G0W0 from HSE06 with spin-orbit coupling run on chalcopyrite GeSb2Zn, start: HSE06 finished: margin of the class by G0W0 = 0.36 eV, inversion energy by G0W0 (negative if inverted) = 0.36 eV